With LDA, we obtain for the intermetallic Mg3TiRh4(10-10) surface [#166] (5.0 Å thin film) (remark: doubtful: it includes the strain energy of another functional's geometry) an E_surf of 2.37 J/m^2.
With MACE-MPA-0 (machine-learned potential), we obtain for a neutral Ge-on-In antisite in InNiGe [F-43m] (24-atom cell, from the pure elements) an E_form of -0.20 eV.